Simulation summary

[r2SCAN+rVV10//rev-vdW-DF2] the reaction IrF6* + Si* → IrF5* + SiF* on Ir(111) precovered with 7.8 Si per nm², 1.03 nm² cell (remark: the same calculation in rev-vdW-DF2 missed its lab check on clean surfaces' barriers; only an estimate, as no saddle converged; it binds differently on the clean surface; the top lies below the separated reactants or products): ΔE_a,app (covered − clean), with gas-phase reference states = -2.80 eV